First-principles data

We ran r²SCAN on neutral antisite copper on the phosphorus sublattice (CuP) in strontium copper phosphide SrCuP [P6₃/mmc, No. 194] (24-atom cell) and found that its average outward displacement of the defect's nearest neighbors is 0.127 Å and its maximum host-atom displacement is 0.127 Å.
When the neutral oxygen vacancy (VO) in Li₂CuO₂ (lithium cuprate) [Immm, No. 71] (25-atom cell) is calculated with PBE, the average outward displacement of the defect's nearest neighbors is 0.059 Å and the maximum host-atom displacement is 0.227 Å.
When neutral antisite tellurium on the titanium sublattice (TeTi) in WTiS₂Te₂ [P6̄m2, No. 187] (24-atom cell) is calculated with PBE+D3(BJ), the average outward displacement of the defect's nearest neighbors is 0.256 Å and the maximum host-atom displacement is 0.417 Å.
When neutral antisite molybdenum on the niobium sublattice (MoNb) in NbMoCN [P3m1, No. 156] (36-atom cell) is calculated with PBE, the average outward displacement of the defect's nearest neighbors is -0.033 Å and the maximum host-atom displacement is 0.035 Å.
We ran PBEsol on a neutral Ir vacancy in RuIr [P4/mmm] (32-atom cell) and found that its average outward displacement of the defect's nearest neighbors is -0.025 Å and its maximum host-atom displacement is 0.034 Å.
We ran PBE on the neutral arsenic vacancy (VAs) in ordered NbAs₀.₂₅P₀.₇₅ [C2, No. 5] (32-atom cell) and found that its average outward displacement of the defect's nearest neighbors is -0.030 Å and its maximum host-atom displacement is 0.056 Å.
We ran PBE on the neutral barium vacancy (VBa) (site 2 of 4) in Ba₃SSe₂ [P6̄m2, No. 187] (36-atom cell) and found that its average outward displacement of the defect's nearest neighbors is 0.201 Å and its maximum host-atom displacement is 0.330 Å.
We ran r²SCAN on a neutral Nb vacancy in TiNbC2 [R-3m] (28-atom cell) and found that its average outward displacement of the defect's nearest neighbors is 0.069 Å and its maximum host-atom displacement is 0.077 Å.
When the neutral tungsten vacancy (VW) in tungsten germanide W₂Ge₃ [I4/mmm, No. 139] (25-atom cell) is calculated with PBEsol, the average outward displacement of the defect's nearest neighbors is -0.008 Å and the maximum host-atom displacement is 0.119 Å.
When neutral antisite indium on the gallium sublattice (InGa) in ordered In₀.₅Ga₀.₅Se [R3m, No. 160] (28-atom cell) is calculated with r2SCAN+D3(BJ), the average outward displacement of the defect's nearest neighbors is 0.151 Å and the maximum host-atom displacement is 0.162 Å.
We ran PBEsol on the neutral lead vacancy (VPb) in tetragonal lead titanate [P4mm, No. 99] (under +2% of biaxial strain in the (001) plane, 40-atom cell) and found that its average outward displacement of the defect's nearest neighbors is 0.088 Å and its maximum host-atom displacement is 0.157 Å.
We ran PBEsol on a neutral Cd vacancy (site 1 of 2) in CaHfCd6 [P4/mmm] (32-atom cell) and found that its average outward displacement of the defect's nearest neighbors is 0.006 Å and its maximum host-atom displacement is 0.252 Å.